DFT results

Calculations on O₁₂Pb₂PdSn₃ (space group Cmmm, no. 65) with r²SCAN+rVV10 yield a formation energy of -1.37 eV/atom. Calculations on Ba₂CaO₉Ti₃ (space group P3m1, no. 156) with HSE yield a volume of 12.4 Å³/atom. Calculations on Ho₅Ir₄Si₁₀ (space group P4/mbm, no. 127) with r²SCAN yield a volume of 17.6 Å³/atom. With r²SCAN+rVV10, we obtain for Be₃Cd₄S₈Zn(010) surface (space group Pc, no. 7) a surface energy of 1.13 J/m2.